Calculated properties

According to DFT-r2SCAN, hcp Mg (remark: doubtful: the k-mesh, or the interpolation on it, may be too coarse) has an a of 3.145 Å, a cell length c of 5.252 Å and an average distance from each atom to its closest neighbor of 3.145 Å. Measurements on Mg (P63/mmc) find a = 3.209, c = 5.209 Å (hcp).
According to BLYP, a (100)-cut slab of MoPt (~11 Å thick ({0001} of the parent hexagonal lattice), outermost Mo replaced by Co) has a workfunction of 4.28 eV.
At the DFT-PBE level, a (001)-cut slab of TiMo (thickness ≈ 10 Å, indexed as {211} in the underlying cubic cell) shows a D(E) averaged from about 0.2 eV below to about 0.2 eV above E_F of 1.344 states/eV per atom.
At the DFT-r2SCAN level, the (11-20) surface plane of NaCu4Sb2 [R-3m, no. 166] (slab thickness = 10.7 Å) shows a D(E) averaged from about 0.2 eV below to about 0.2 eV above E_F of 0.394 states/eV per atom.
At the DFT-PBE level, rock-salt CaTe shows an a of 6.393 Å. Experimentally, it has a = 6.34 Å (rock-salt, 298 K).
At the DFT (LDA) level, a 2D form of HfPtSe4 [C2/m, no. 12] (number of layers: 1) (remark: doubtful: it includes the strain energy of another functional's geometry) shows a formation energy per atom of -0.75 eV/atom.
According to HSEsol, a neutral Al vacancy (site 5 of 8) in Al8P3As5 [Cm] (32-atom cell) (remark: doubtful: the moment doesn't fit the electron count, so bands are partly filled on this k-mesh) has a computed widest DOS gap near the Fermi level E_F of 0.787 eV, a computed E_LUMO − E_HOMO of 0.000 eV, a total spin moment m_s of the cell of 1.5 Bohr magnetons and a max. atomic spin moment m_s of 0.245 Bohr magnetons.
At the DFT-PBE level, Bi on the Hg site (BiHg) in HgAl2S4 [I41/amd, no. 141] (1 out of 4) shows a computed E_LUMO − E_HOMO of 0.000 eV.
According to DFT-PBE, the (110) surface of HfZr2CN2 [I4mm] (9.2 Å film) has a D(E) averaged from about 0.2 eV below to about 0.2 eV above E_F of 0.204 states/eV per atom.
According to DFT-PBEsol, a neutral N vacancy (VN) (site 4 of 8) in ordered Si0.5Ge2.5N4 [Pm, no. 6] (relative to the pure elements, supercell of 28 atoms) (remark: doubtful: it includes the strain energy of another functional's geometry) has a defect formation energy of 2.88 eV.
At the PET-MAD-S 1.6+D3(BJ) (machine-learned potential) level, a neutral In-on-Ga antisite (site 1 of 3) in In2Ga3As5 [R3m] (30-atom cell, from the pure elements) shows a defect formation energy of 0.09 eV.
At the DFT-PBEsol level, the (10-11) surface plane of Li6TeO6 [R-3, no. 148] (slab thickness = 5.0 Å) shows a conduction band minimum below the vacuum level of 2.05 eV.